When In2GaAsPSb [#8] (+2.25% shear deformation between [100] and [010]) is calculated with PBEsol, the lowest optical phonon frequency at Γ (imaginary shown as negative) is 45.54 cm^-1.